Computed values

unsaturated bond on a Si atom bonded to three O atoms, close to the interface of SiO2 on Si0.5Ge0.5(001) strained to match Si, 3.6 Å into the amorphous SiO2 from interface 2, total charge 0, reaction: Si-H → bare Si + H on a nearby anion
functional: HSE06 hybrid DFT
remark: one path at one site in one model; this method missed its lab check
forward barrier: 3.75 eV
reverse barrier: 1.29 eV
reaction energy (final less initial state): 2.46 eV

near-interface C dangling bond with three Si back-bonds at nitrided SiO2 on polar-face 4H-SiC, 0.9 Å into the 4H-SiC from interface 2, the C face, (000-1), of 4H-SiC against nitrided SiO2, total charge 0, reaction: C-H + H′2 → C-H′ + HH′
functional: r2SCAN meta-GGA
remark: one path at one site in one model; the same calculation in HSE06 missed its lab check
forward barrier: 2.48 eV
reverse barrier: 2.48 eV
reaction energy (final less initial state): 0.00 eV

a Si dangling bond (backed by two Si and one O) near the interface of HfSiO4 on Si(001), 0.6 Å into the Si from interface 2, the lower (001) face of Si against HfSiO4, total charge 0, reaction: Si-H + H2O → Si-OH + H2
functional: r2SCAN meta-GGA
remark: one path at one site in one model; not checked against measurements
forward barrier: 1.54 eV
reverse barrier: 1.39 eV
reaction energy (final less initial state): 0.15 eV

As dangling bond (back-bonded to two Ga) near the Al2O3/As-terminated GaAs(001) interface, 0.7 Å into the GaAs from interface 1, the upper As-terminated (001) face of GaAs against Al2O3, total charge 0, reaction: As-H → bare As + H on a nearby anion
functional: RPBE
remark: one path at one site in one model; not checked against measurements
forward barrier: 1.51 eV
reverse barrier: 0.28 eV
reaction energy (final less initial state): 1.23 eV

O-vacancy defect near the interface between SiO2 and Si(110), 5.0 Å into the amorphous SiO2 from interface 1, total charge 0, reaction: Si-Si + a free H atom → Si• + H-Si, or a bridge of H
functional: HISS
remark: one path at one site in one model; not checked against measurements
forward barrier: 1.45 eV
reverse barrier: 3.04 eV
reaction energy (final less initial state): -1.59 eV

an O vacancy near the interface of Al2O3 on Al0.25Ga0.75N(0001), 1.1 Å into the amorphous Al2O3 from interface 1, the Ga face, (0001), of Al0.25Ga0.75N against Al2O3, total charge 0, reaction: the O vacancy + H2 → 2 H on its cations
functional: HISS
remark: one path at one site in one model; not checked against measurements
forward barrier: 0.17 eV
reverse barrier: 2.39 eV
reaction energy (final less initial state): -2.22 eV

vacant O site near the interface of SiO2 on the (001) surface of Si0.75Ge0.25 strained to Si, 5.7 Å into the amorphous SiO2 from interface 1, total charge 0, reaction: Si-Si + HCl → Si-Cl + H-Si
functional: RPBE
remark: one path at one site in one model; an end point may not be fully relaxed; may include a change elsewhere in the stack; more than one step, with one saddle converged; the reactants have a lower arrangement; not checked against measurements
forward barrier: 1.49 eV